Relaxed structures from a DFT study of the reaction Si2H6(g) → Si2H5* + H* (dissociative adsorption; Si2H5 goes to the Ge atom and H to the Si atom) at the two atoms of one dimer (bare Si and bare Ge) on clean Si0.5Ge0.5(001)-2×1, strained to the lattice of Si (−2.0%)

They can include metastable forms and reference structures, such as a clean host or a free molecule. Learned potentials proposed many of the starting structures, and made any amorphous part.

A slab (Ge56H32Si56), relaxed in r2SCAN+rVV10 with the first 64 atoms held:
144
Lattice="15.3748 0 0 0 15.3748 0 0 0 27.5" pbc="T T F"
H 1.922 0.803 6.033
H 5.766 0.766 6
H 9.609 0.803 6.033
H 13.453 0.766 6
H 1.922 3.04 6.033
H 9.609 3.04 6.033
H 5.766 3.078 6
H 13.453 3.078 6
H 1.922 4.647 6.033
H 5.766 4.647 6.033
H 9.609 4.61 6
H 13.453 4.61 6
H 1.922 6.884 6.033
H 5.766 6.884 6.033
H 9.609 6.921 6
H 13.453 6.921 6
H 1.922 8.453 6
H 5.766 8.453 6
H 9.609 8.453 6
H 13.453 8.491 6.033
H 13.453 10.728 6.033
H 1.922 10.765 6
H 5.766 10.765 6
H 9.609 10.765 6
H 1.922 12.335 6.033
H 5.766 12.335 6.033
H 9.609 12.297 6
H 13.453 12.335 6.033
H 1.922 14.571 6.033
H 5.766 14.571 6.033
H 9.609 14.609 6
H 13.453 14.571 6.033
Si 1.922 1.922 7.018
Ge 5.766 1.922 7.018
Si 9.609 1.922 7.018
Ge 13.453 1.922 7.018
Si 1.922 5.766 7.018
Si 5.766 5.766 7.018
Ge 9.609 5.766 7.018
Ge 13.453 5.766 7.018
Ge 1.922 9.609 7.018
Ge 5.766 9.609 7.018
Ge 9.609 9.609 7.018
Si 13.453 9.609 7.018
Si 1.922 13.453 7.018
Si 5.766 13.453 7.018
Ge 9.609 13.453 7.018
Si 13.453 13.453 7.018
Si 0 1.922 8.424
Ge 3.844 1.922 8.424
Si 7.687 1.922 8.424
Ge 11.531 1.922 8.424
Ge 0 5.766 8.424
Si 3.844 5.766 8.424
Ge 7.687 5.766 8.424
Ge 11.531 5.766 8.424
Ge 0 9.609 8.424
Si 3.844 9.609 8.424
Si 7.687 9.609 8.424
Si 11.531 9.609 8.424
Ge 0 13.453 8.424
Ge 3.844 13.453 8.424
Si 7.687 13.453 8.424
Si 11.531 13.453 8.424
Si 7.675 0.001 9.782
Si 15.333 0.028 9.805
Ge 7.644 3.818 9.831
Si 11.575 3.847 9.839
Ge 15.314 3.816 9.848
Si 3.876 3.868 9.781
Ge 3.851 7.687 9.825
Ge 11.565 7.716 9.839
Si 15.365 7.686 9.816
Ge 3.868 11.502 9.829
Si 7.691 11.528 9.777
Si 11.546 11.532 9.783
Si 15.353 11.534 9.824
Ge 7.684 7.71 9.856
Ge 11.566 15.345 9.853
Ge 3.845 15.372 9.877
Si 1.857 0.027 11.146
Ge 1.965 3.813 11.142
Si 1.885 7.715 11.139
Si 1.9 11.511 11.119
Si 9.613 11.533 11.099
Si 9.574 15.361 11.129
Ge 9.621 3.805 11.174
Si 9.636 7.72 11.182
Si 13.49 0.01 11.286
Ge 5.718 3.839 11.31
Si 13.419 3.829 11.313
Ge 13.503 7.713 11.31
Ge 5.818 11.514 11.288
Ge 13.445 11.551 11.287
Ge 5.809 15.358 11.32
Ge 5.759 7.694 11.356
Si 9.584 13.447 12.45
Si 1.921 1.894 12.521
Si 9.594 1.857 12.516
Ge 1.921 5.787 12.533
Si 1.908 9.626 12.465
Si 9.608 9.641 12.481
Ge 1.904 13.446 12.496
Ge 9.636 5.79 12.57
Si 13.441 1.918 12.678
Si 13.493 9.635 12.74
Si 13.491 13.496 12.709
Ge 5.718 1.911 12.801
Ge 13.495 5.748 12.777
Ge 5.764 5.753 12.822
Ge 5.769 9.622 12.832
Ge 5.79 13.423 12.808
Ge 11.463 1.837 14.027
Ge 0.038 1.867 14.034
Si 0.105 9.545 13.999
Ge 11.477 9.492 14.034
Si 3.679 9.699 14.03
Ge 11.459 13.642 13.988
Si 3.688 1.99 14.074
Ge 7.775 1.988 14.124
Si 0.1 5.918 14.119
Si 7.841 9.72 14.058
Si 3.745 13.264 14.08
Si 7.841 13.295 14.055
Si 0.042 13.578 14.073
Ge 3.762 5.625 14.217
Ge 7.769 5.654 14.218
Ge 11.516 5.906 14.2
Si 0.948 3.892 14.844
Si 10.583 3.862 14.844
Si 2.805 7.691 14.811
Si 0.941 11.569 14.777
Ge 10.563 11.568 14.836
Si 8.699 15.313 14.825
Si 8.697 7.713 14.868
Ge 2.861 15.302 14.88
Si 0.579 7.768 15.522
Si 8.28 11.516 15.572
Ge 0.479 0.003 15.689
Ge 10.978 0.02 15.702
Ge 3.205 3.734 15.748
Ge 3.212 11.478 15.661
Ge 8.336 3.785 15.792
Ge 10.969 7.766 15.771

A slab (Ge56H38Si58), relaxed in r2SCAN+rVV10 with the first 64 atoms held:
152
Lattice="15.3748 0 0 0 15.3748 0 0 0 27.5" pbc="T T F"
H 1.922 0.803 6.033
H 5.766 0.766 6
H 9.609 0.803 6.033
H 13.453 0.766 6
H 1.922 3.04 6.033
H 9.609 3.04 6.033
H 5.766 3.078 6
H 13.453 3.078 6
H 1.922 4.647 6.033
H 5.766 4.647 6.033
H 9.609 4.61 6
H 13.453 4.61 6
H 1.922 6.884 6.033
H 5.766 6.884 6.033
H 9.609 6.921 6
H 13.453 6.921 6
H 1.922 8.453 6
H 5.766 8.453 6
H 9.609 8.453 6
H 13.453 8.491 6.033
H 13.453 10.728 6.033
H 1.922 10.765 6
H 5.766 10.765 6
H 9.609 10.765 6
H 1.922 12.335 6.033
H 5.766 12.335 6.033
H 9.609 12.297 6
H 13.453 12.335 6.033
H 1.922 14.571 6.033
H 5.766 14.571 6.033
H 9.609 14.609 6
H 13.453 14.571 6.033
Si 1.922 1.922 7.018
Ge 5.766 1.922 7.018
Si 9.609 1.922 7.018
Ge 13.453 1.922 7.018
Si 1.922 5.766 7.018
Si 5.766 5.766 7.018
Ge 9.609 5.766 7.018
Ge 13.453 5.766 7.018
Ge 1.922 9.609 7.018
Ge 5.766 9.609 7.018
Ge 9.609 9.609 7.018
Si 13.453 9.609 7.018
Si 1.922 13.453 7.018
Si 5.766 13.453 7.018
Ge 9.609 13.453 7.018
Si 13.453 13.453 7.018
Si 0 1.922 8.424
Ge 3.844 1.922 8.424
Si 7.687 1.922 8.424
Ge 11.531 1.922 8.424
Ge 0 5.766 8.424
Si 3.844 5.766 8.424
Ge 7.687 5.766 8.424
Ge 11.531 5.766 8.424
Ge 0 9.609 8.424
Si 3.844 9.609 8.424
Si 7.687 9.609 8.424
Si 11.531 9.609 8.424
Ge 0 13.453 8.424
Ge 3.844 13.453 8.424
Si 7.687 13.453 8.424
Si 11.531 13.453 8.424
Si 7.676 -0.001 9.785
Si 15.339 0.028 9.806
Ge 7.642 3.819 9.832
Si 11.574 3.847 9.839
Ge 15.314 3.817 9.848
Si 3.874 3.867 9.782
Ge 3.849 7.687 9.826
Ge 11.562 7.715 9.84
Si 15.367 7.687 9.817
Ge 3.866 11.501 9.828
Si 7.688 11.53 9.777
Si 11.544 11.532 9.782
Si 15.355 11.534 9.822
Ge 3.853 0 9.873
Ge 7.679 7.708 9.856
Ge 11.566 15.344 9.853
Si 1.87 0.033 11.141
Ge 1.963 3.815 11.146
Si 1.887 7.723 11.144
Si 1.9 11.513 11.118
Si 9.61 11.536 11.097
Si 9.575 15.357 11.133
Ge 9.62 3.81 11.174
Si 9.631 7.717 11.18
Si 13.491 0.008 11.283
Ge 5.715 3.838 11.312
Si 13.419 3.826 11.312
Ge 13.502 7.711 11.307
Ge 5.815 11.513 11.288
Ge 13.444 11.549 11.281
Ge 5.81 15.355 11.324
Ge 5.756 7.697 11.36
Si 1.92 1.896 12.526
Si 9.591 1.86 12.509
Ge 1.921 5.792 12.531
Si 1.905 9.632 12.471
Si 9.598 9.64 12.467
Si 9.585 13.444 12.461
Ge 1.91 13.457 12.475
Ge 9.635 5.792 12.579
Si 13.441 1.914 12.677
Si 13.494 9.633 12.734
Si 13.493 13.493 12.702
Ge 5.714 1.909 12.804
Ge 13.494 5.746 12.776
Ge 5.761 5.753 12.825
Ge 5.76 9.625 12.836
Ge 5.782 13.417 12.814
Ge 0.033 1.846 14.043
Ge 11.459 1.846 14.019
Si 0.108 9.534 13.989
Ge 11.465 9.499 14.002
Si 3.669 9.714 14.043
Si 0.072 13.562 14.015
Ge 11.467 13.645 13.992
Si 3.684 1.99 14.083
Ge 7.777 1.976 14.118
Si 0.099 5.9 14.114
Si 7.84 9.714 14.053
Si 3.729 13.255 14.078
Si 7.836 13.278 14.067
Ge 3.757 5.631 14.219
Ge 7.763 5.645 14.228
Ge 11.521 5.915 14.208
Si 0.946 3.873 14.848
Si 10.583 3.871 14.843
Si 2.803 7.7 14.811
Ge 10.572 11.571 14.85
Si 8.694 15.298 14.824
Si 8.693 7.706 14.867
Si 0.857 11.552 14.899
Ge 2.851 15.297 14.877
Si 0.573 7.757 15.508
Si 8.276 11.5 15.589
Ge 10.973 0.03 15.693
Ge 3.204 3.738 15.748
Ge 3.203 11.485 15.691
Ge 0.466 15.335 15.668
Ge 8.338 3.771 15.791
Ge 10.969 7.79 15.757
H 15.201 11.708 16.357
H 11.914 10.95 16.942
Si 14.902 11.321 17.822
H 12.356 13.195 17.764
H 15.285 9.899 17.957
Si 12.607 11.753 17.995
H 0.399 12.204 18.628
H 12.11 11.343 19.331

A slab (Ge56H38Si58), relaxed in r2SCAN+rVV10 with the first 64 atoms held:
152
Lattice="15.3748 0 0 0 15.3748 0 0 0 27.5" pbc="T T F"
H 1.922 0.803 6.033
H 5.766 0.766 6
H 9.609 0.803 6.033
H 13.453 0.766 6
H 1.922 3.04 6.033
H 9.609 3.04 6.033
H 5.766 3.078 6
H 13.453 3.078 6
H 1.922 4.647 6.033
H 5.766 4.647 6.033
H 9.609 4.61 6
H 13.453 4.61 6
H 1.922 6.884 6.033
H 5.766 6.884 6.033
H 9.609 6.921 6
H 13.453 6.921 6
H 1.922 8.453 6
H 5.766 8.453 6
H 9.609 8.453 6
H 13.453 8.491 6.033
H 13.453 10.728 6.033
H 1.922 10.765 6
H 5.766 10.765 6
H 9.609 10.765 6
H 1.922 12.335 6.033
H 5.766 12.335 6.033
H 9.609 12.297 6
H 13.453 12.335 6.033
H 1.922 14.571 6.033
H 5.766 14.571 6.033
H 9.609 14.609 6
H 13.453 14.571 6.033
Si 1.922 1.922 7.018
Ge 5.766 1.922 7.018
Si 9.609 1.922 7.018
Ge 13.453 1.922 7.018
Si 1.922 5.766 7.018
Si 5.766 5.766 7.018
Ge 9.609 5.766 7.018
Ge 13.453 5.766 7.018
Ge 1.922 9.609 7.018
Ge 5.766 9.609 7.018
Ge 9.609 9.609 7.018
Si 13.453 9.609 7.018
Si 1.922 13.453 7.018
Si 5.766 13.453 7.018
Ge 9.609 13.453 7.018
Si 13.453 13.453 7.018
Si 0 1.922 8.424
Ge 3.844 1.922 8.424
Si 7.687 1.922 8.424
Ge 11.531 1.922 8.424
Ge 0 5.766 8.424
Si 3.844 5.766 8.424
Ge 7.687 5.766 8.424
Ge 11.531 5.766 8.424
Ge 0 9.609 8.424
Si 3.844 9.609 8.424
Si 7.687 9.609 8.424
Si 11.531 9.609 8.424
Ge 0 13.453 8.424
Ge 3.844 13.453 8.424
Si 7.687 13.453 8.424
Si 11.531 13.453 8.424
Si 7.675 0 9.784
Si 15.332 0.029 9.804
Ge 7.652 3.818 9.832
Si 11.585 3.843 9.831
Ge 15.32 3.816 9.849
Si 3.882 3.869 9.782
Ge 3.85 7.688 9.827
Ge 11.561 7.718 9.836
Si 15.363 7.686 9.815
Ge 3.867 11.502 9.831
Si 7.692 11.528 9.78
Si 11.538 11.531 9.786
Si 15.347 11.535 9.822
Ge 7.683 7.71 9.856
Ge 11.562 15.345 9.852
Ge 3.846 15.372 9.878
Si 1.856 0.028 11.146
Ge 1.972 3.815 11.145
Si 1.883 7.713 11.138
Si 1.893 11.513 11.114
Si 9.608 11.517 11.113
Si 9.572 15.352 11.135
Ge 9.639 3.79 11.163
Si 9.635 7.712 11.18
Si 13.487 0.014 11.281
Ge 5.724 3.847 11.312
Si 13.424 3.831 11.311
Ge 13.499 7.714 11.303
Ge 5.818 11.516 11.292
Ge 13.439 11.552 11.286
Ge 5.809 15.363 11.323
Ge 5.759 7.7 11.359
Si 1.926 1.895 12.523
Si 9.598 1.851 12.517
Ge 1.924 5.79 12.539
Ge 9.641 5.768 12.54
Si 1.893 9.628 12.457
Si 9.595 9.622 12.496
Ge 1.895 13.445 12.493
Si 9.577 13.437 12.456
Si 13.439 1.92 12.676
Si 13.476 9.632 12.733
Si 13.479 13.503 12.701
Ge 5.724 1.919 12.804
Ge 5.774 5.762 12.827
Ge 13.49 5.753 12.772
Ge 5.769 9.627 12.841
Ge 5.788 13.427 12.811
Ge 11.465 1.833 14.03
Ge 0.04 1.88 14.03
Si 0.089 9.547 13.988
Ge 11.469 9.472 14.037
Si 3.662 9.718 14.014
Ge 11.454 13.639 13.991
Si 3.695 2.008 14.08
Ge 7.78 1.998 14.128
Si 0.094 5.933 14.119
Si 7.843 9.713 14.077
Si 3.736 13.286 14.072
Si 7.836 13.303 14.067
Si 0.025 13.599 14.064
Ge 3.769 5.65 14.223
Ge 7.818 5.66 14.158
Ge 11.504 5.916 14.183
Si 0.946 3.909 14.841
Si 10.589 3.865 14.83
Si 2.803 7.713 14.822
Si 0.9 11.583 14.756
Ge 10.572 11.558 14.83
Si 8.699 15.321 14.833
Ge 2.858 15.324 14.881
Si 8.621 7.718 15.035
Si 0.57 7.784 15.526
Ge 3.165 11.496 15.63
Si 8.292 11.518 15.569
Ge 0.476 0.017 15.684
Ge 10.98 0.017 15.703
Ge 3.204 3.755 15.745
Ge 8.345 3.812 15.771
Ge 10.994 7.755 15.793
H 5.616 9.833 16.165
H 8.008 7.782 16.724
H 6.224 6.141 16.895
H 3.928 8.714 17.522
Si 5.333 9.201 17.472
Si 6.763 7.351 17.558
H 5.616 10.132 18.588
H 7.37 7.001 18.865

A slab (Ge56H38Si58), relaxed in r2SCAN+rVV10 with the first 64 atoms held:
152
Lattice="15.3748 0 0 0 15.3748 0 0 0 27.5" pbc="T T F"
H 1.922 0.803 6.033
H 5.766 0.766 6
H 9.609 0.803 6.033
H 13.453 0.766 6
H 1.922 3.04 6.033
H 9.609 3.04 6.033
H 5.766 3.078 6
H 13.453 3.078 6
H 1.922 4.647 6.033
H 5.766 4.647 6.033
H 9.609 4.61 6
H 13.453 4.61 6
H 1.922 6.884 6.033
H 5.766 6.884 6.033
H 9.609 6.921 6
H 13.453 6.921 6
H 1.922 8.453 6
H 5.766 8.453 6
H 9.609 8.453 6
H 13.453 8.491 6.033
H 13.453 10.728 6.033
H 1.922 10.765 6
H 5.766 10.765 6
H 9.609 10.765 6
H 1.922 12.335 6.033
H 5.766 12.335 6.033
H 9.609 12.297 6
H 13.453 12.335 6.033
H 1.922 14.571 6.033
H 5.766 14.571 6.033
H 9.609 14.609 6
H 13.453 14.571 6.033
Si 1.922 1.922 7.018
Ge 5.766 1.922 7.018
Si 9.609 1.922 7.018
Ge 13.453 1.922 7.018
Si 1.922 5.766 7.018
Si 5.766 5.766 7.018
Ge 9.609 5.766 7.018
Ge 13.453 5.766 7.018
Ge 1.922 9.609 7.018
Ge 5.766 9.609 7.018
Ge 9.609 9.609 7.018
Si 13.453 9.609 7.018
Si 1.922 13.453 7.018
Si 5.766 13.453 7.018
Ge 9.609 13.453 7.018
Si 13.453 13.453 7.018
Si 0 1.922 8.424
Ge 3.844 1.922 8.424
Si 7.687 1.922 8.424
Ge 11.531 1.922 8.424
Ge 0 5.766 8.424
Si 3.844 5.766 8.424
Ge 7.687 5.766 8.424
Ge 11.531 5.766 8.424
Ge 0 9.609 8.424
Si 3.844 9.609 8.424
Si 7.687 9.609 8.424
Si 11.531 9.609 8.424
Ge 0 13.453 8.424
Ge 3.844 13.453 8.424
Si 7.687 13.453 8.424
Si 11.531 13.453 8.424
Si 7.676 0 9.785
Si 15.332 0.028 9.807
Ge 7.65 3.818 9.833
Si 11.577 3.844 9.836
Ge 15.313 3.816 9.849
Si 3.879 3.868 9.783
Ge 3.849 7.687 9.825
Ge 11.564 7.715 9.837
Si 15.363 7.686 9.816
Ge 3.868 11.503 9.828
Si 7.694 11.528 9.777
Si 11.549 11.535 9.779
Si 15.351 11.535 9.822
Ge 7.684 7.71 9.854
Ge 11.562 15.344 9.856
Ge 3.845 15.372 9.878
Si 1.856 0.027 11.148
Ge 1.967 3.814 11.141
Si 1.882 7.715 11.137
Si 1.898 11.513 11.114
Si 9.62 11.533 11.096
Si 9.572 15.358 11.139
Ge 9.629 3.803 11.176
Si 9.637 7.71 11.178
Si 13.487 0.009 11.289
Ge 5.721 3.845 11.313
Si 13.417 3.829 11.314
Ge 13.5 7.713 11.308
Ge 5.818 11.517 11.286
Ge 13.444 11.552 11.286
Ge 5.809 15.363 11.322
Ge 5.758 7.694 11.353
Si 1.92 1.896 12.523
Si 9.593 1.857 12.522
Ge 1.913 5.789 12.534
Si 1.903 9.629 12.459
Si 9.615 9.639 12.46
Ge 1.903 13.444 12.496
Si 9.58 13.439 12.458
Ge 9.618 5.781 12.565
Si 13.434 1.918 12.681
Si 13.484 9.635 12.737
Si 13.487 13.495 12.712
Ge 5.72 1.916 12.804
Ge 5.766 5.759 12.829
Ge 13.476 5.75 12.778
Ge 5.769 9.623 12.825
Ge 5.788 13.425 12.808
Ge 11.459 1.836 14.038
Ge 0.034 1.866 14.034
Si 0.099 9.544 13.994
Ge 11.469 9.473 14.03
Si 3.674 9.699 14.019
Si 7.863 9.724 14.01
Ge 11.455 13.634 13.996
Si 3.689 1.996 14.078
Ge 7.773 2.002 14.133
Si 0.086 5.916 14.115
Si 3.744 13.27 14.078
Si 7.833 13.303 14.065
Si 0.041 13.575 14.072
Ge 3.759 5.633 14.216
Ge 7.79 5.673 14.195
Ge 11.49 5.918 14.196
Si 0.941 3.892 14.843
Si 10.574 3.866 14.843
Si 2.789 7.694 14.802
Si 0.938 11.565 14.779
Ge 10.566 11.553 14.831
Si 8.693 15.323 14.834
Ge 2.861 15.308 14.882
Si 8.606 7.751 15.023
Si 0.567 7.768 15.518
Si 8.274 11.497 15.547
Ge 0.479 0.002 15.687
Ge 10.974 0.015 15.705
Ge 3.201 3.742 15.746
Ge 3.214 11.475 15.653
Ge 8.33 3.81 15.791
Ge 10.98 7.77 15.797
H 5.662 8.45 16.028
H 7.991 8.002 16.668
Si 6.526 8.144 17.193
H 6.242 6.775 17.689
H 6.061 11.078 18.284
Si 6.602 9.818 18.836
H 8.004 9.982 19.284
H 5.769 9.353 19.976
